Simulation summary

Within DFT-HSE06, the (001) surface of Ge7Si9 in Pm (ending in Ge2Si2 over GeSi3, Ge3Si, GeSi3, Ge2Si2 and GeSi3, from the bulk band edges) is found to have a VBM depth below vacuum of 5.22 eV. a (10-2)-oriented SbAs3Te6 surface in P21/m (terminated by Te over SbTe, from the bulk band edges) was studied in r2SCAN+rVV10, where its VBM depth below vacuum equals 4.75 eV. Within DFT-HSE06, a (100)-oriented Al4Bi2O9 surface in Pbam (terminated by Bi over AlO2, from the bulk band edges) is found to have a VBM depth below vacuum of 5.62 eV. a (001)-oriented MgCu2GeSe4 surface in I-42m (terminated by half a layer of Cu over 2 Se, from the bulk band edges) was studied in DFT-r2SCAN, where its VBM depth below vacuum equals 4.88 eV. a (001)-oriented BaHfP2O8 surface in C2/m (terminated by half a layer of Ba over O, from the bulk band edges) was studied in DFT-HSE06, where its VBM depth below vacuum equals 5.47 eV. a (011)-oriented monoclinic Nb2CuO6 surface (terminated by O over O, Nb, O, NbO, 2 O, O and Nb, from the bulk band edges) was studied in DFT-r2SCAN, where its VBM depth below vacuum equals 8.19 eV. a (10-1)-oriented ReSr2LiN4 surface in P21/m (terminated by Li over Sr, from the bulk band edges) was studied in DFT-r2SCAN, where its VBM depth below vacuum equals 3.08 eV. Within DFT-r2SCAN, the (100) surface of Co3S4 in Fd-3m (ending in half a plane of Co over 2 S, from the bulk band edges) is found to have a VBM depth below vacuum of 5.77 eV. Within r2SCAN+rVV10, a (001)-oriented AlBi2Se2BrCl4 surface in P-1 (terminated by half a layer of Cl over Al, 2 Cl, half a layer of Cl and Se, from the bulk band edges) is found to have a VBM depth below vacuum of 7.73 eV. Within r2SCAN+rVV10, a (10-12)-oriented Ca2BaTe3 surface in P-3m1 (terminated by Te over BaCa2Te, from the bulk band edges) is found to have a VBM depth below vacuum of 4.62 eV. The (001) surface of NiSb2F8 in C2/c (ending in F over F, from the bulk band edges) was studied in r2SCAN+U, where its VBM depth below vacuum equals 8.08 eV. a (21-30)-oriented NaCs2C6N9 surface in P63/m (terminated by 0.5 N (out of NaN) over C, 2 N (out of CN2), C, half a layer of N, Cs, C (out of CN2), N, NaN0.5 (out of NaN) and N, from the bulk band edges) was studied in DFT-HSE06, where its VBM depth below vacuum equals 7.16 eV. Within DFT-r2SCAN, the (11-1) surface of Cu2Ga2TeS3 in C2 (ending in Ga over 2 S, from the bulk band edges) is found to have a VBM depth below vacuum of 5.24 eV. a (001)-oriented Ga2SrSe4 surface in Cccm (terminated by half a layer of Sr over Se, from the bulk band edges) was studied in DFT-HSE06, where its VBM depth below vacuum equals 4.74 eV. a (01-11)-oriented MgBa2H6 surface in P-3m1 (terminated by 2 H over H, from the bulk band edges) was studied in DFT-HSE06, where its VBM depth below vacuum equals 5.37 eV. a (01-11)-oriented Cu2Mg2Sr3As4 surface in P-3m1 (terminated by Sr (out of SrAs) over Cu, As (out of SrAs) and As, from the bulk band edges) was studied in DFT-r2SCAN, where its VBM depth below vacuum equals 2.11 eV.